First-principles data

[r2SCAN on HSE06 geometries] bixbyite In₂O₃ (space group #206), complex of zinc replacing indium and zinc replacing indium, charge -1, spin 1/2, on the In site with 6 O at a mean 2.18 Å and the In site with 6 O at a mean 2.19 Å, about C1 symmetry, nucleus: In with 6 O at 2.15 to 2.26 Å, 4.06 Å from the atom with the most spin (remark: this charge is never the stable one): indium-115 quadrupole coupling constant eQV_zz/h = -113 MHz, site spin magnetisation (Voronoi-cell integration) = -0.001 electrons